Simulation summary

## silicon (100)-(2×1) whose dimers each hold one OH and one hydrogen, with all OH on the same side of the row, removal of one surface atom as SiH(g), 1.18 nm² cell
RPBE//r²SCAN+rVV10 results
remark: not checked against measurements; an upper bound
energy cost of removal at the easiest site found, with any ligands abstracted from the surface: 5.98 eV